DFT results

θ-CuAl2 (101)[010] STGB containing Si substituted for Cu, 4.34 solute atoms/nm² by LAK + Landauer transport (remark: the same calculation in r2SCAN missed its lab check on pure metals' clean boundaries; a lower structure of the clean boundary exists; the solute hardly binds there; the solute's site lies off the boundary plane; may not be converged) → segregation-induced change in GB specific resistance 0.232 fΩ m², area-specific resistance 0.909 fΩ m², mean probability of electron backscattering at the interface 46.5 %, G/A (Landauer) 0.5116 ×10¹⁵ S/m²
Ga-Zn-O in the amorphous phase (Ga:Zn at. ratio 1:1), Zn atom (bonded to 4 O; 2.81 Å from the defect) at an O vacancy holding two H (charge +2; as one H on metal and a hydroxyl; the missing O was bonded to 2 Ga and 1 Zn; nearest metals Ga at 1.7 Å, Ga at 2.1 Å, Zn at 2.2 Å, Zn at 3.3 Å and Zn at 3.5 Å) by LAK on r2SCAN geometries (remark: such values missed their lab check; a learned potential made the glass) → ⁶⁷Zn C_Q 31.5 MHz